Computed values

Calculations on the In₂AsP/a-SiO₁.₄₅N₀.₃₆ interface with r²SCAN (remark: a learned potential made the glass; this method failed its lab check) yield an insulator density of 2.407 g/cm³ and an insulator's optical permittivity of 2.474.

With r²SCAN, we obtain for amorphous Y0.8Zn0.2O1.4 on GaN (remark: a learned potential made the glass) an insulator density of 5.015 g/cm³ and an insulator's optical permittivity of 3.792.

With r²SCAN, we obtain for the 1L-WSe₂/a-Hf₀.₇Mg₀.₃O₁.₇ interface (remark: a learned potential made the glass; this method failed its lab check) an insulator density of 8.001 g/cm³ and an insulator's optical permittivity of 3.912.

Calculations on the 1L-MoSe₂/a-Si₀.₆Al₀.₄O₁.₈ interface with r²SCAN (remark: a learned potential made the glass; this method failed its lab check) yield an insulator density of 2.327 g/cm³ and an insulator's optical permittivity of 2.228.

Calculations on the 4H-SiC/a-Hf₀.₇Ga₀.₃O₁.₈₅ interface with r²SCAN (remark: a learned potential made the glass) yield an insulator density of 7.637 g/cm³ and an insulator's optical permittivity of 3.803.

Calculations on the Si/a-Si₀.₈Hf₀.₂O₂ interface with r²SCAN (remark: a learned potential made the glass; this method failed its lab check) yield an insulator density of 3.265 g/cm³ and an insulator's optical permittivity of 2.344.

Calculations on amorphous Ta0.8Sr0.2O2.2 on GaN with r²SCAN (remark: a learned potential made the glass) yield an insulator density of 6.526 g/cm³ and an insulator's optical permittivity of 3.639.

With r²SCAN, we obtain for the 1L-WS₂/a-Ga₀.₉Zr₀.₁O₁.₅₅ interface (remark: a learned potential made the glass; this method failed its lab check) an insulator density of 5.057 g/cm³ and an insulator's optical permittivity of 3.526.

With r²SCAN, we obtain for amorphous La0.6Hf0.4O1.46N0.16 on 4H-SiC (remark: a learned potential made the glass) an insulator density of 7.251 g/cm³ and an insulator's optical permittivity of 4.419.

Calculations on amorphous Zr0.7Al0.3O1.85 on GaN with r²SCAN (remark: a learned potential made the glass) yield an insulator density of 4.710 g/cm³ and an insulator's optical permittivity of 4.056.

With r²SCAN, we obtain for amorphous La0.7Si0.3O1.65 on monolayer MoS2 (remark: a learned potential made the glass; this method failed its lab check) an insulator density of 5.313 g/cm³ and an insulator's optical permittivity of 3.626.

Calculations on the GaN/a-Al₀.₆Si₀.₄O₁.₀₃N₀.₄₄ interface with r²SCAN (remark: a learned potential made the glass) yield an insulator density of 2.577 g/cm³ and an insulator's optical permittivity of 2.729.

With r²SCAN, we obtain for the GaN/a-Ge₀.₆Zr₀.₄O₂ interface (remark: a learned potential made the glass) an insulator density of 4.156 g/cm³ and an insulator's optical permittivity of 3.186.

Calculations on the 4H-SiC/a-BeSiO₃ interface with r²SCAN (remark: a learned potential made the glass) yield an insulator density of 2.253 g/cm³ and an insulator's optical permittivity of 2.289.

With r²SCAN, we obtain for the 4H-SiC/a-Hf₀.₈Ta₀.₂O₁.₂₈N₀.₅₅ interface (remark: a learned potential made the glass) an insulator density of 9.264 g/cm³ and an insulator's optical permittivity of 5.104.

With r²SCAN, we obtain for the 1L-MoTe₂/a-Ga₂O₃ interface (remark: a learned potential made the glass; this method failed its lab check) an insulator density of 4.987 g/cm³ and an insulator's optical permittivity of 3.396.

With r²SCAN, we obtain for the 1L-WSe₂/a-Al₀.₅Ti₀.₅O₁.₅N₀.₁₇ interface (remark: a learned potential made the glass; this method failed its lab check) an insulator density of 3.185 g/cm³ and an insulator's optical permittivity of 3.924.

With r²SCAN, we obtain for the SiGe₃/a-Ta₀.₉Ca₀.₁O₂.₃₅ interface (remark: a learned potential made the glass; this method failed its lab check) an insulator density of 6.526 g/cm³ and an insulator's optical permittivity of 3.741.

Calculations on the GaP/a-Hf₀.₆Si₀.₄O₂ interface with r²SCAN (remark: a learned potential made the glass; this method failed its lab check) yield an insulator density of 5.675 g/cm³ and an insulator's optical permittivity of 3.046.

With r²SCAN, we obtain for the GaN/a-B₂Ba₂O₅ interface (remark: a learned potential made the glass) an insulator density of 4.047 g/cm³ and an insulator's optical permittivity of 2.710.

Calculations on the Si/a-Y₀.₉Al₀.₁O₁.₅ interface with r²SCAN (remark: a learned potential made the glass; this method failed its lab check) yield an insulator density of 4.790 g/cm³ and an insulator's optical permittivity of 3.676.

Calculations on the GaN/a-Y₂O₃ interface with r²SCAN (remark: a learned potential made the glass) yield an insulator density of 4.997 g/cm³ and an insulator's optical permittivity of 3.810.

Calculations on the GaN/a-Si₀.₆Be₀.₄O₁.₆ interface with r²SCAN (remark: a learned potential made the glass) yield an insulator density of 2.232 g/cm³ and an insulator's optical permittivity of 2.231.

Calculations on the Ge₇Sn/a-Dy₂Ti₂O₇ interface with r²SCAN (remark: a learned potential made the glass; this method failed its lab check) yield an insulator density of 6.159 g/cm³ and an insulator's optical permittivity of 4.341.

Calculations on the GaN/a-B₀.₈Hf₀.₂O₁.₃₇N₀.₁₅ interface with r²SCAN (remark: a learned potential made the glass) yield an insulator density of 3.399 g/cm³ and an insulator's optical permittivity of 2.592.

With r²SCAN, we obtain for amorphous Mg0.7Ta0.3O1.45 on GaN (remark: a learned potential made the glass) an insulator density of 5.196 g/cm³ and an insulator's optical permittivity of 3.300.

Calculations on amorphous Y1O0.91N0.39 on InP with r²SCAN (remark: a learned potential made the glass; this method failed its lab check) yield an insulator density of 4.781 g/cm³ and an insulator's optical permittivity of 4.551.

With r²SCAN, we obtain for amorphous MgO on Si (remark: a learned potential made the glass; this method failed its lab check) an insulator density of 2.906 g/cm³ and an insulator's optical permittivity of 2.899.

With r²SCAN, we obtain for the 1L-WSe₂/a-B₀.₆P₀.₄O₁.₉ interface (remark: a learned potential made the glass; this method failed its lab check) an insulator density of 1.891 g/cm³ and an insulator's optical permittivity of 2.042.

With r²SCAN, we obtain for amorphous SiO2 on InSb (remark: a learned potential made the glass; this method failed its lab check) an insulator density of 2.308 g/cm³ and an insulator's optical permittivity of 2.179.

Calculations on the 1L-WS₂/a-Ge₀.₇Zr₀.₃O₂ interface with r²SCAN (remark: a learned potential made the glass; this method failed its lab check) yield an insulator density of 3.943 g/cm³ and an insulator's optical permittivity of 2.972.

Calculations on the 1L-MoS₂/a-Hf₀.₉P₀.₁O₂.₀₅ interface with r²SCAN (remark: a learned potential made the glass; this method failed its lab check) yield an insulator density of 7.890 g/cm³ and an insulator's optical permittivity of 3.759.